First-principles data

- Zr2HfO6 (space group P-3m1), at 10 GPa: GW (G0W0 from PBE) computed band gap 4.98 eV
- GaB3N2P2 (space group P2_1/m): PBE+D3(BJ) computed band gap 0.00 eV
- TaZr2N3 (space group I4/mmm), +1.5% strain applied along the [100] axis: DFT-PBEsol computed band gap 0.00 eV
- AlN (aluminum nitride), under uniaxial strain of -2.25% in the [11-20] direction, other dimensions fixed: GW (G0W0 from PBE) computed band gap 5.78 eV; vs experimental value: unstrained AlN (wurtzite, P63mc): band gap = 5.9 eV (300 K)